DFT results

| formula | space group | case | method | result |
|---|---|---|---|---|
| Sr2H2O2ClBr | P3m1 | - | DD-RSH-CAM | calculated band-gap energy 7.59 eV |
| HfGe2 | Cmcm | - | DFT-PBEsol | mean density of states in a window of roughly ±0.4 eV centred on E_F 0.292 states/eV per atom |
| CaFeRuNi3 | P6/mmm | 2 + 2 superlattice | SevenNet-0 (machine-learned potential) | atomic volume 14.7 Å3/atom |
| monoclinic CoVSiGe | P2_1/m, no. 11 | 2/2 SL | DFT-r2SCAN | average distance between Ge and its 4 nearest neighbours 2.441 Å; average distance between Si and its 4 nearest neighbours 2.367 Å |